First-principles data

According to LDA, InPS4 (I-4, No. 82) has a formation enthalpy of -0.39 eV per atom.

According to r2SCAN+U, Ti2WO7 (C2/m, No. 12) has a formation enthalpy of -2.78 eV per atom.

According to r2SCAN, Pd5Au2O8 (P2_1/c, No. 14) has a formation enthalpy of -0.42 eV per atom.

According to r2SCAN+rVV10, Cs2AgNbSe4 (Fddd, No. 70) has a formation enthalpy of -1.12 eV per atom.